{"formula": "BeSiP2", "sg": "Cmmm", "xc": "r²SCAN", "magnetization M [μ_B/atom]": 0.0}
{"formula": "Ba3Au2Se2", "sg": "I213", "xc": "r²SCAN", "magnetization M [μ_B/atom]": 0.0}